r2SCAN+rVV10 predicts that a free-standing (011) slab of polar orthorhombic (Pca21) ZrO2 with 8 cation layers (polar axis along c, under +3% biaxial strain, clean surfaces labeled by the as-cut polarization) (remark: not checked against measurements; the film left that phase as it relaxed, and what it became depends on the search) has a (E_slab − N·E_bulk)/(2A), with E_bulk at the same strain as the slab of 1.568 J m⁻², an energy relative to the unstrained bulk monoclinic (P21/c) phase of 587.4 meV per cation and a ΔE_vac (P+ surface minus P− surface) of 0.00 eV.
LDA on r2SCAN+rVV10 geometries gives a free-standing (100) film of 8 cation layers cut from polar orthorhombic (Pca21) Hf0.5Zr0.5O2 (polar axis c, Hf and Zr in alternate planes, in-plane lattice relaxed, with areas as cut, bare, faces named by its polarization as cut) (remark: not checked against measurements; the film left that phase as it relaxed, and what it became depends on the search) a slab energy in excess of the bulk crystal divided by the total area of both surfaces of 1.420 J m⁻², an energy above the bulk monoclinic (P21/c) polymorph of 325.9 meV per cation and a ΔE_vac (P+ surface minus P− surface) of 0.00 eV.
r2SCAN+rVV10 gives a free-standing (110) slab of tetragonal (P42/nmc) HfO2 with 2 cation layers (orientation given for a 3.6 × 3.6 × 5.2 Å bulk cell, top and bottom each with 2 × (O exchanged for 2 F) per 26 Å²) (remark: not checked against measurements; the film left that phase as it relaxed, and what it became depends on the search) a surface excess energy per unit area, averaged over the top and bottom surfaces and referenced to the crystal and free HF and H2O at 0 K of -1.543 J m⁻², an energy with respect to the bulk monoclinic (P21/c) phase and isolated HF and H2O molecules at 0 K of -1124.0 meV per cation and an absolute value of the vacuum-level discontinuity across the film of 0.00 eV.
HSE06 on r2SCAN+rVV10 geometries predicts that an unsupported w-AlN(0001) film (P6_3mc, 6 cation layers) (2×2 lateral supercell (A = 33 Å²), F⁻ anions added on the positive polar face and H⁺ cations on the negative one, 2 per face) (remark: not checked against measurements; includes the effect of the field from its faces' net charge) has a surface excess energy per unit area relative to the parent crystal and gaseous HF at 0 K, averaged over both sides of 0.778 J m⁻² and an energy relative to bulk wurtzite (P63mc) and isolated HF at 0 K of 134.8 meV per cation.